Calculated properties

a-InGaZnO4 (low density, 5.53 g/cc), Ga atom (bonded to 4 O; 3.72 Å from the defect) at interstitial H (charge -1; as a hydroxyl; nearest metals Ga at 2.4 Å, Zn at 2.5 Å, Zn at 2.5 Å, Zn at 2.9 Å and Ga at 3.1 Å) | HSE06 on r2SCAN geometries (remark: such values missed their lab check; a learned potential made the glass; it may ionize in a larger cell; metals trap two of the electrons, and in HSE06 such forms are almost never as stable as charge +1; includes a lasting rearrangement of the glass) | ⁷¹Ga NMR quadrupolar coupling parameter C_Q 15.9 MHz